{"compound": "gas-phase ligand exchange between PtHCl(CO)2 and AlH3 to form PtH2(CO)2 and AlH2Cl", "method": "ωB97X-D3(BJ)", "reacting Pt-Cl bond length in reactant 1 [angstrom]": 2.29, "MBO(Pt–Cl) for the reacting bond in the first reactant": 0.80, "Hirshfeld partial charge on the Pt atom of the first reactant [e]": 0.22, "R_Al–H (reacting bond in reactant 2) [angstrom]": 1.59, "Mayer bond order (MBO) of the reactive Al–H bond in the second reactant": 0.95, "Al Hirshfeld charge (reactant 2) [e]": 0.49}
{"compound": "TS for gas-phase protolytic ligand exchange between PtCl2(CO)2 and CH3C(O)OH forming Pt(CH3C(O)O)Cl(CO)2 with release of HCl", "system": "singlet path, step 2 of 2", "method": "ωB97X-D3(BJ)", "distance between the Pt and Cl atoms whose bond is broken in the reaction [angstrom]": 3.10, "Pt-Cl Mayer bond order (bond broken by the reaction)": 0.20, "distance between the H and O atoms whose bond is broken in the reaction [angstrom]": 1.24, "H-O Mayer bond order (bond broken by the reaction)": 0.41, "r(Pt–O) for the bond made in the reaction [angstrom]": 2.02, "Pt-O Mayer bond order (bond formed by the reaction)": 0.53}